DFT results

| compound | space group | system | theory | remark | highest-frequency Γ mode without LO–TO splitting [1/cm] |
|---|---|---|---|---|---|
| trigonal Al₃As₂Sb | P3m1, no. 156 | +1.5% uniaxial strain along [0001] | PBEsol | without LO-TO splitting | 361 |